With DFT-r2SCAN, we obtain for an O atom (bonded to 3 In and 1 Ga; 3.81 Å from the defect) at an O vacancy holding one H (charge -1; as H on metal; the missing O was bonded to 1 In and 3 Zn; nearest metals In at 1.4 Å, Zn at 2.2 Å, Zn at 2.4 Å, Zn at 3.0 Å and In at 3.2 Å) in a-InGaZnO4 (remark: not checked against measurements; a learned potential made the glass; metals trap two of the electrons, and in HSE06 such forms are almost never as stable as charge +1; includes a lasting rearrangement of the glass; without the cell's charged background, about 0.2 eV higher per unit of positive charge; with the core hole its sign may differ) an initial-state contribution to the O 1s binding energy shift from the average over O atoms in the defect-free film of -0.05 eV and a ΔE_B(O 1s, initial state) with respect to the same site in the defect-free cell of -0.04 eV.